GeAs2Te4 [R-3m], In substituting for Ge, 1 in 4 | LDA (remark: doubtful: it includes the strain energy of another functional's geometry) | substitution energy -0.32 eV
wurtzite-derived ZnSiN2, B substituting for Zn, 1 in 8 | GAM (remark: doubtful: it includes the strain energy of another functional's geometry) | substitution energy 3.70 eV
VSc3O6 [R-3], Ti_V defect (site 2 of 2), 1/4 substitution | r²SCAN+rVV10 | substitution energy -1.44 eV
Co2Ge [P4/nmm], Al_Ge defect, 1/8 substitution | PET-OMat-S (machine-learned potential) | substitution energy -0.08 eV
Ta2Si [I4/mcm], Ru_Ta defect, 1/16 substitution | HSE | substitution energy 0.40 eV
Zr2FeAgF11 [C2/m], Lu_Zr defect, 1/4 substitution | mBEEF (remark: doubtful: it includes the strain energy of another functional's geometry) | substitution energy -0.12 eV
wurtzite CdS, Ca_Cd defect, 1/18 substitution | r²SCAN | substitution energy -2.59 eV
Ta4HfC5 [I4/m], F_C defect (next to 2 Hf and 4 Ta), 1/15 substitution | PET-MAD-S 1.6 (machine-learned potential) | substitution energy -1.89 eV
Cu2CaSr2 [P4/mbm], La_Ca defect, 1/6 substitution | HSE | substitution energy 0.24 eV
Zn2HgS2Te [P3m1], Sb_Te defect (next to 4 Zn), 1/8 substitution | PET-OMat-S+D3(BJ) (machine-learned potential) | substitution energy 1.35 eV
CuLa2CsSe4 [Cmcm], Sb_Se defect (next to 1 Cu), 1/16 substitution | BEEF-vdW (remark: doubtful: it includes the strain energy of another functional's geometry) | substitution energy 2.99 eV
YB4 [P4/mbm], Mo_Y defect, 1/8 substitution | PET-OMat-S (machine-learned potential) | substitution energy 4.83 eV
Sn4Ge9Si3 [P1], In substituting for Ge (site 7 of 9), 1 in 18 | HSE (remark: doubtful) | substitution energy 0.73 eV
GaAu2Mg [P6_3/mmc], Al_Ga defect, 1/8 substitution | r²SCAN+D3(BJ)+SOC (remark: doubtful: it includes the strain energy of another functional's geometry) | substitution energy -0.42 eV
BiAuOSe [P2_1], As_Se defect (site 1 of 2), 1/8 substitution | HSE (remark: doubtful: it includes the strain energy of another functional's geometry) | substitution energy 1.33 eV
AuGeAs2 [I-42d], Ag substituting for Au, 1 in 8 | r²SCAN+SOC (remark: doubtful: it includes the strain energy of another functional's geometry) | substitution energy 0.28 eV